Simulation summary

Formula  Case  Method  Remark  ΔE‡ (relative to the separated gas molecule and glass) [eV]  Activation energy Ea from the lowest-energy pre-reaction state at the bond [eV]
fluorine-doped silicate glass (SiOF) with 7 at% F (Si36F8O68 supercell)  reaction Si-O + HF → Si-F + H-O of one molecule with one Si-O bond, average of 3 typical bonds  PBE0-D3(BJ) on r2SCAN+rVV10 geometries  barely checked against measurements; the glass is a bond-switching model; probably about 0.2 eV too low, to judge by coupled cluster on molecules  1.13  1.28